Calculated properties

## Ge1 S1 Se3 Sn1 (space group P2$_1$/m, #11)
rVV10 results
remark: doubtful: it relaxed to a cell whose proportions differ from the given one's by over 8%; without LO-TO splitting
highest zone-center phonon frequency: 281 cm⁻¹

## diplatinum silicide (Pt$_2$Si) (space group P31m, #157), substitutional Fe on the Si site (Fe$_{Si}$) (9-fold site), 1 of 9 replaced
WC results
remark: doubtful: it includes the strain energy of another functional's geometry
substitution energy: 2.35 eV

## Mo1 V6 W5 (space group Immm, #71)
HSE results
calculated band gap: 0.00 eV

## NbIr (space group P4/mmm), Bi substituting for Nb, 1 in 16
r2SCAN+rVV10 results
substitution energy: 2.24 eV